Calculated properties

| Crystal | Space group | Case | Functional | Remark | Result |
|---|---|---|---|---|---|
| antiparallel bilayer HfS2 with AbC AcB stacking | - | under a vertical pressure of 4 GPa, sites lettered from the bottom, anions in capitals | r2SCAN+rVV10 | not checked against measurements | valence band edge E_v at the zone centre relative to the vacuum above the top surface -6.674 eV; layer 1 character of the valence-band maximum (bottom layer = 1) 56 %; layer 2 character of the valence-band maximum (bottom layer = 1) 44 %; E_C(M) − E_vac,top -5.111 eV; wavefunction weight on layer 1 from the bottom at the conduction band edge E_c 42 %; wavefunction weight on layer 2 from the bottom at the conduction band edge E_c 58 % |
| monoclinic hafnium oxide | - | Ni_Hf, net spin 1 μB at charge -1 and 2 μB at charge -2 | HSE06 | the spin is unsure; such barriers missed their lab check, and real ones can be far lower | classical electron trapping barrier from configuration-coordinate potential energy curves, defect charge -1 before capture 1.77 eV; E_b (Marcus), electron capture, q = -1 2.07 eV |
| single Cl2 molecule on pristine unsupported hexagonal BL SiO2 | - | - | r2SCAN+rVV10 | - | ΔZPVE at the translocation transition state (free gas as reference) 0.053 eV |
| fluorite-type lanthanum dihydride | Fm-3m | r2SCAN structure | PBEsol + Boltzmann transport with a constant mean free path | the same calculation in r2SCAN missed its lab check | ordinary R_H (295 K, B → 0) -0.171 ×10⁻¹⁰ m³/C |
| SiI2CH3 adsorbed on the Mo (110) facet | - | - | rev-vdW-DF2 | - | adsorbate net charge from Bader charge analysis -0.53 e; ΔΦ upon adsorption (1 adsorbate per 1.12 nm²) -0.61 eV; highest harmonic vibrational frequency of the adsorbate 2985 cm⁻¹ |
| gaseous ZrCl4(AsH3)⁺ | - | doublet, cation of: (arsine)tetrachlorozirconium | ωB97X-D3(BJ) | - | shortest centre–ligand Zr–Cl bond distance 2.277 Å; maximum centre-to-ligand Zr–Cl distance 2.332 Å; Zr–As distance 3.174 Å; θ_min(As–Zr–Cl) 66 degrees; largest As–Zr–Cl bond angle 179 degrees; minimum Cl-Zr-Cl angle 104 degrees |
| amorphous In-Ga-Zn oxide (In:Ga:Zn = 1:2:1) | - | Ga atom (bonded to 4 O; 2.60 Å from the defect) at an O vacancy (charge +2; the missing O was bonded to 2 Ga and 1 Zn; nearest metals Zn at 2.2 Å, Ga at 2.3 Å, Ga at 2.6 Å, Zn at 3.3 Å and Zn at 3.5 Å) | LAK on r2SCAN geometries | such values missed their lab check; a learned potential made the glass | ⁷¹Ga QCC (C_Q) 30.5 MHz |
| monoclinic (P21/c) Hf0.75Zr0.25O2 with La on 6.25% of the cation sites and compensating vacancies on 1.56% of the O sites | - | stress-free, one quasi-random Hf23Zr7La2O63 cell | PBEsol | - | average clamped static dielectric constant 19.6; lowest principal clamped static permittivity ε^S 16.3; median principal value of the static relative permittivity tensor, constant strain 20.5; highest principal static k value at fixed strain 22.0 |